Al₃AsSb₂ [P3m1] | PBE | enthalpy of formation -0.23 eV/atom
FeNiTi₂O₆ [R3] | PBE | enthalpy of formation -2.15 eV/atom
FeCoPt2 [Cmmm] | PBE | enthalpy of formation -0.17 eV/atom
MgCdTe2 [I-42d] | PBE | enthalpy of formation -0.67 eV/atom
Ti₄In₂BO [P-3m1] | r2SCAN | enthalpy of formation -0.96 eV/atom
TaP (tantalum phosphide) [Fm-3m] | PBEsol | enthalpy of formation -0.48 eV/atom
K2NiF4-type Rb₂MgF₄ [I4/mmm] | PBEsol | enthalpy of formation -3.13 eV/atom
Y2Pt2AsSb [R3m] | rev-vdW-DF2 | enthalpy of formation -1.14 eV/atom
Hg2Zn4Se5Te [P3m1] | SCAN (remark: doubtful: it includes the strain energy of another functional's geometry) | enthalpy of formation -0.50 eV/atom
Hf₄TiGeSi₂O₁₆ [P-4m2] | PBE (remark: doubtful: it includes the strain energy of another functional's geometry) | enthalpy of formation -2.97 eV/atom
RuNiAl₂ [Fm-3m] | MACE-MPA-0 (machine-learned potential) | enthalpy of formation -0.69 eV/atom
WMoRu5Ir [Amm2] | r2SCAN | enthalpy of formation -0.15 eV/atom
Hf₅NbC₂N₄ [P-3m1] | PW91 (remark: doubtful: it includes the strain energy of another functional's geometry) | enthalpy of formation -1.47 eV/atom
rock-salt yttrium monoselenide [Fm-3m] | PBEsol | enthalpy of formation -1.85 eV/atom
ordered Al₀.₂₅Sc₀.₇₅N [Pmmm] | PBEsol | enthalpy of formation -1.83 eV/atom
RbSbV₂O₇ [P2/c] | PBE+U | enthalpy of formation -2.23 eV/atom
SbInSe₂Te [R3m] | PBE+D3 (remark: doubtful: it includes the strain energy of another functional's geometry) | enthalpy of formation -0.30 eV/atom
Co₄GaGe₃ [Pmc2₁] | PBE | enthalpy of formation -0.20 eV/atom
HgBa₂Ca₂Mn₃O₈ [P4/mmm] | PBEsol | enthalpy of formation -2.19 eV/atom
TlBiMo₂O₆ [Pmm2] | r²SCAN+rVV10 | enthalpy of formation -1.67 eV/atom
CO2 [Fm-3m] | PBE | enthalpy of formation 2.31 eV/atom
Li₂TaVO₆ [R-3] | PW91 (remark: doubtful: it includes the strain energy of another functional's geometry) | enthalpy of formation -2.45 eV/atom
Cu₂ZnSnSe₄ (CZTSe) [P4mm] | MACE-MPA-0 (machine-learned potential) (remark: doubtful: it includes the strain energy of another functional's geometry) | enthalpy of formation -0.05 eV/atom [experiment: Cu2ZnSnSe4 (I-4): formation enthalpy -391.91 kJ/mol, or -0.50773 eV/atom (298 K, calorimetry from elements)]
ordered PbS₀.₅Se₀.₅ [P4/mmm] | MACE-MPA-0 (machine-learned potential) | enthalpy of formation -0.55 eV/atom